Computed values

Zn₂ScLiO₄ (space group P4/mmm) was studied in PBE, where its calculated band gap E_g equals 0.00 eV.
Within HSE06, a sheet of Bi2Te3 is found to have a calculated band gap E_g of 1.44 eV.
A sheet of WMoSe3Te (+1.5% uniaxial strain along a shortest lattice vector, other dimensions held) was studied in GLLB-SC, where its calculated band gap E_g equals 1.88 eV.
In experiments on MnAs (P63/mmc), the band gap is 0 eV (metallic, no gap). MnAs (space group Pnma) was studied in optB88-vdW, where its calculated band gap E_g equals 0.00 eV.
Within WC, AlIn₂P₂Sb (space group Imm2) (+2% uniaxial strain along [001], other dimensions held) (remark: doubtful: the gap is so narrow that the bands may be crossed or inverted) is found to have a calculated band gap E_g of 0.08 eV.
Experiment gives TiO2 (rutile, P42/mnm) at ambient pressure a band gap of 3.02 eV. Within PBE, rutile TiO₂ (at 12 GPa) is found to have a calculated band gap E_g of 1.86 eV.
LaOCl (space group P4/nmm) was studied in HSE06@PBE, where its calculated band gap E_g equals 6.18 eV.
Within r²SCAN0, LiScSTe (space group Pmm2) (-3% biaxial strain in the (001) plane) (remark: doubtful: the step to a band edge, which was taken from another method's bands, may not hold here) is found to have a calculated band gap E_g of 1.51 eV.